crystal; system; theory; remark; Bader atomic charge Q of the attacked germanium centre [e]; Bader charge on the leaving Se atom [e]; Bader effective charge of the O atom originating from the molecule [e]; AIM charge on the hydrogen atom being transferred [e]
GeSe in non-crystalline form; reaction Ge-Se + H2O → Ge-OH + H-Se of one molecule with one Ge-Se bond, at one 2.47 Å bond picked as typical, with the attacked Ge bonded to 2 Se and 2 Ge, and the leaving Se to 3 Ge at angles of 111° and 116° to the bond, in the product; r2SCAN+rVV10; a learned potential made the glass; 0.85; -0.28; -1.24; -0.04